amorphous InGaZnO4 with 6.9 OH per nm², etch step *Zn + *OH + HBr(g) → *Zn-Br + H2O(g) (HBr turning OH into H2O, with its Br going to Zn), 1.16 nm² cell by r2SCAN+rVV10 (remark: one patch of a glass that a learned potential made; the surface is metastable, as it has a lower form) -> length of the Zn–Br bond formed in the reaction, in the product geometry 2.55 Å